r2SCAN run on Y3Te2S2 (C2/m, monoclinic) finished: formation energy = -2.02 eV/atom
r2SCAN run on Nb2Pd (I4/mmm) finished: formation energy = -0.01 eV/atom
r2SCAN run on BaBe3O4 (P-62c, hexagonal) finished: formation energy = -2.94 eV/atom
r2SCAN run on Li2Dy3Ga9 (Immm, orthorhombic) finished: formation energy = -0.58 eV/atom
HSE06 run on ordered In0.5Al0.5BO3 (R-3, rhombohedral) finished: formation energy = -2.49 eV/atom
r2SCAN run on ordered AgIn0.5Ga0.5S2 (I-4, tetragonal) finished: formation energy = -0.60 eV/atom
r2SCAN+rVV10 run on CaVOS2 (C2/m) finished: formation energy = -2.06 eV/atom
HSE06 run on CdGaAlSe4 (I-4) finished: formation energy = -0.85 eV/atom
r2SCAN run on V5Si3 (pentavanadium trisilicide) (I4/mcm, tetragonal) finished: formation energy = -0.62 eV/atom [measured: formation enthalpy -462.2 kJ/mol, or -0.5988 eV/atom (tetragonal)]
HSEsol run on TiO(SO4) (titanium(IV) oxysulfate) (Pnma, orthorhombic) finished: formation energy = -2.24 eV/atom [measured: TiO(SO4) (phase not stated): formation enthalpy -1637 kJ/mol (298 K)]
rev-vdW-DF2 run on Mg2Al2Se5 (P-3m1, trigonal) finished: formation energy = -1.05 eV/atom
r2SCAN+rVV10 run on CuGaSeS (I2_12_12_1, orthorhombic) finished: formation energy = -0.63 eV/atom